Compound; Theory; Remark; Result
gas-phase reaction Nb(NMe2)5 → Nb(NMe2)4 + NMe2; a collision-limit estimate on PBE0-D3(BJ); not checked against measurements; "log10 of an upper bound on the high-pressure rate constant in s⁻¹ at 200 °C -1.2; log10 of an upper bound on the high-pressure rate constant in s⁻¹ at 300 °C 2.5; log10 of an upper bound on the high-pressure rate constant in s⁻¹ at 400 °C 5.1"
gas-phase reaction BaCl2 → BaCl + Cl; a collision-limit estimate on PBE0-D3(BJ); not checked against measurements; "log10 of an upper bound on the high-pressure rate constant in s⁻¹ at 200 °C -37.4; log10 of an upper bound on the high-pressure rate constant in s⁻¹ at 300 °C -28.1; log10 of an upper bound on the high-pressure rate constant in s⁻¹ at 400 °C -21.6"
the gas-phase reaction ZrCp2Cl2 → ZrCpCl2 + Cp; a collision-limit estimate on PBE0-D3(BJ); not checked against measurements; "log10 of an upper bound on the high-pressure rate constant in s⁻¹ at 200 °C -18.6; log10 of an upper bound on the high-pressure rate constant in s⁻¹ at 300 °C -11.8; log10 of an upper bound on the high-pressure rate constant in s⁻¹ at 400 °C -7.0"
the gas-phase reaction Hf(nBu)(NMe2)3 → Hf(NMe2)3 + nBu; a collision-limit estimate on PBE0-D3(BJ); not checked against measurements; "log10 of an upper bound on the high-pressure rate constant in s⁻¹ at 200 °C -13.1; log10 of an upper bound on the high-pressure rate constant in s⁻¹ at 300 °C -7.2; log10 of an upper bound on the high-pressure rate constant in s⁻¹ at 400 °C -3.1"
the gas-phase reaction Hf(MeCp)(OEt)3 → Hf(MeCp)(OEt)2 + OEt; a collision-limit estimate on ωB97M(2)//PBE0-D3(BJ); not checked against measurements; "log10 of an upper bound on the high-pressure rate constant in s⁻¹ at 200 °C -31.7; log10 of an upper bound on the high-pressure rate constant in s⁻¹ at 300 °C -22.5; log10 of an upper bound on the high-pressure rate constant in s⁻¹ at 400 °C -16.2"
the gas-phase reaction SbCl2(NHMe) → SbCl2 + NHMe; a collision-limit estimate on r2SCAN-D4//PBE0-D3(BJ); not checked against measurements; "log10 of an upper bound on the high-pressure rate constant in s⁻¹ at 200 °C -7.5; log10 of an upper bound on the high-pressure rate constant in s⁻¹ at 300 °C -3.0; log10 of an upper bound on the high-pressure rate constant in s⁻¹ at 400 °C 0.3"
gas-phase reaction Rh(allyl)(CO)3 → Rh(CO)3 + allyl; a collision-limit estimate on ωB97M-V//PBE0-D3(BJ); not checked against measurements; "log10 of an upper bound on the high-pressure rate constant in s⁻¹ at 200 °C -5.0; log10 of an upper bound on the high-pressure rate constant in s⁻¹ at 300 °C -0.6; log10 of an upper bound on the high-pressure rate constant in s⁻¹ at 400 °C 2.5"
gas-phase reaction Pt(MeCp)2 → Pt(MeCp) + MeCp; a collision-limit estimate on r2SCAN-D4//PBE0-D3(BJ); not checked against measurements; "log10 of an upper bound on the high-pressure rate constant in s⁻¹ at 200 °C -12.1; log10 of an upper bound on the high-pressure rate constant in s⁻¹ at 300 °C -6.3; log10 of an upper bound on the high-pressure rate constant in s⁻¹ at 400 °C -2.2"
gas-phase reaction ZrCp(OH)3 → ZrCp(OH)2 + OH; a collision-limit estimate on r2SCAN-D4//PBE0-D3(BJ); not checked against measurements; "log10 of an upper bound on the high-pressure rate constant in s⁻¹ at 200 °C -36.8; log10 of an upper bound on the high-pressure rate constant in s⁻¹ at 300 °C -27.6; log10 of an upper bound on the high-pressure rate constant in s⁻¹ at 400 °C -21.1"
gas-phase reaction AlH2(OEt) → AlH(OEt) + H; a collision-limit estimate on r2SCAN-D4//PBE0-D3(BJ); not checked against measurements; "log10 of an upper bound on the high-pressure rate constant in s⁻¹ at 200 °C -20.3; log10 of an upper bound on the high-pressure rate constant in s⁻¹ at 300 °C -13.9; log10 of an upper bound on the high-pressure rate constant in s⁻¹ at 400 °C -9.3"
the gas-phase reaction HfF2(OH)2 → HfF2(OH) + OH; a collision-limit estimate on CCSD(T)//PBE0-D3(BJ); not checked against measurements; "log10 of an upper bound on the high-pressure rate constant in s⁻¹ at 200 °C -44.1; log10 of an upper bound on the high-pressure rate constant in s⁻¹ at 300 °C -33.4; log10 of an upper bound on the high-pressure rate constant in s⁻¹ at 400 °C -25.9"
gas-phase reaction Zr(NMe2)4(NH3) → Zr(NMe2)4 + NH3; a collision-limit estimate on ωB97M(2)//PBE0-D3(BJ); not checked against measurements; log10 of an upper bound on the high-pressure rate constant in s⁻¹ at 200 °C 12.8